First-principles data

When Al<sub>2</sub>CuNi<sub>5</sub> (space group I4/mmm, tetragonal) is calculated with r²SCAN, the 11 component of the elastic stiffness tensor in Voigt notation is 346 GPa, the 12 component of the elastic stiffness tensor in Voigt notation is 74.3 GPa, the 13 component of the elastic stiffness tensor in Voigt notation is 169 GPa, the 33 component of the elastic stiffness tensor in Voigt notation is 252 GPa, the 44 component of the elastic stiffness tensor in Voigt notation is 148 GPa and the 66 component of the elastic stiffness tensor in Voigt notation is 60.6 GPa.
When Ba<sub>2</sub>O<sub>4</sub>Sc (space group I4/mmm, tetragonal) is calculated with r²SCAN, the 11 component of the elastic stiffness tensor in Voigt notation is 172 GPa, the 12 component of the elastic stiffness tensor in Voigt notation is 59.7 GPa, the 13 component of the elastic stiffness tensor in Voigt notation is 57.0 GPa, the 33 component of the elastic stiffness tensor in Voigt notation is 172 GPa, the 44 component of the elastic stiffness tensor in Voigt notation is 31.8 GPa and the 66 component of the elastic stiffness tensor in Voigt notation is 56.4 GPa.
We ran r²SCAN on Nb2Ir2GaBi (space group I-42d) and found that its 11 component of the elastic stiffness tensor in Voigt notation is 258 GPa, its 12 component of the elastic stiffness tensor in Voigt notation is 139 GPa, its 13 component of the elastic stiffness tensor in Voigt notation is 136 GPa, its 33 component of the elastic stiffness tensor in Voigt notation is 255 GPa, its 44 component of the elastic stiffness tensor in Voigt notation is 74.3 GPa and its 66 component of the elastic stiffness tensor in Voigt notation is 76.3 GPa.
We ran r²SCAN on CoMg<sub>4</sub>Sn (space group Immm, orthorhombic) and found that its 11 component of the elastic stiffness tensor in Voigt notation is 113 GPa, its 12 component of the elastic stiffness tensor in Voigt notation is 20.5 GPa, its 13 component of the elastic stiffness tensor in Voigt notation is 19.5 GPa, its 22 component of the elastic stiffness tensor in Voigt notation is 71.3 GPa, its 23 component of the elastic stiffness tensor in Voigt notation is 38.8 GPa and its 33 component of the elastic stiffness tensor in Voigt notation is 116 GPa.